| Compound | Case | Theory | Remark | Segregation energy relative to the film midplane, with E_seg < 0 meaning segregation is favourable [eV per Zn] |
|---|---|---|---|---|
| free-standing (100) slab of polar orthorhombic (Pca21) ZrO2 with 6 cation layers | polar axis c, 1×2 cell, bare, doped with 1 Zn for Zr and 1 O vacancy per 51 Å² cell, dopants in the second cation layer | PBEsol on r²SCAN+rVV10 geometries | the same calculation in r2SCAN+rVV10 missed its lab check; the doped film is only metastable with the dopants in the middle; includes a rearrangement of a face with the dopants in the middle | -0.736 |
| isolated MgO(100) slab of 7 cation planes built from the B1 (Fm-3m) phase | 3×3 cell, bare, doped with 1 Zn for Mg per 79 Å² cell, dopants in the second cation layer | r²SCAN on r²SCAN+rVV10 geometries | the same calculation in r2SCAN+rVV10 missed its lab check | -0.047 |